Calculated properties

* LaRu2AsSi (I4mm): optB88-vdW (remark: doubtful: it includes the strain energy of another functional's geometry) formation energy from the elements -0.76 eV/atom
* LaZrCo2SiGe (P2/c), 2 + 2 superlattice: MACE-MPA-0 (machine-learned potential) formation energy from the elements -0.67 eV/atom
* chalcopyrite magnesium silicon arsenide (I-42d): DFT-r2SCAN formation energy from the elements -0.43 eV/atom
* TiIr2Cu (P4/mmm): PET-OMat-S (machine-learned potential) formation energy from the elements -0.52 eV/atom
* ScSeF (P4/nmm): DFT-r2SCAN formation energy from the elements -2.85 eV/atom
* YPt2Pb (P63/mmc): optB88-vdW (remark: doubtful: it includes the strain energy of another functional's geometry) formation energy from the elements -0.81 eV/atom
* Na2TiAlTe4 (P-3m1), 2 + 2 superlattice: DFT-r2SCAN formation energy from the elements -0.87 eV/atom
* Y2C3N6 (C2/m): mBEEF (remark: doubtful: it includes the strain energy of another functional's geometry) formation energy from the elements -0.98 eV/atom
* TaNb2WGa2 (P4mm), 1 + 1 superlattice: RPA@r2SCAN formation energy from the elements -0.15 eV/atom
* Hf2TaNbMn4 (P4/mmm), 1 + 1 superlattice: DFT-PBEsol formation energy from the elements -0.21 eV/atom
* Zr4Mn (I4/m): DFT (LDA) (remark: doubtful: it includes the strain energy of another functional's geometry) formation energy from the elements 0.01 eV/atom
* MnFe2Si (P4/mmm): PET-OMat-S (machine-learned potential) formation energy from the elements -0.28 eV/atom
* 2H-YCuO2: BEEF-vdW formation energy from the elements -2.49 eV/atom
* La2FeIrPd2Sb4 (P4mm), 1 + 1 superlattice: WC (remark: doubtful: it includes the strain energy of another functional's geometry) formation energy from the elements -0.75 eV/atom
* CsRbKCu3AsP (R3m), 2 + 2 superlattice: DFT (LDA) (remark: doubtful: it includes the strain energy of another functional's geometry) formation energy from the elements -0.22 eV/atom
* IrAl2 (Fm-3m): DFT (LDA) formation energy from the elements -0.67 eV/atom
* MnVFeSi (Pmm2), 2 + 2 superlattice: DFT-PBEsol (remark: doubtful) formation energy from the elements -0.32 eV/atom
* GdZn2SiGe (P4/mmm), 1 + 1 superlattice: DFT-r2SCAN (remark: doubtful: it includes the strain energy of another functional's geometry) formation energy from the elements -0.38 eV/atom
* ScIr2Ge (I4/mmm): RPA@r2SCAN formation energy from the elements -0.70 eV/atom
* cesium tin iodide (R3m): DFT-PBEsol formation energy from the elements -1.12 eV/atom
* TiPdNiAl (F-43m): DFT-r2SCAN formation energy from the elements -0.68 eV/atom
* RuPtCoNi2Al3 (R3m), 2 + 2 superlattice: DFT-r2SCAN (remark: doubtful: it includes the strain energy of another functional's geometry) formation energy from the elements -0.58 eV/atom
* NbRu (P4/mmm): DFT-PBEsol formation energy from the elements -0.18 eV/atom
* In2BrCl (Pmmn), 2 + 2 superlattice: DFT-PBEsol formation energy from the elements -0.71 eV/atom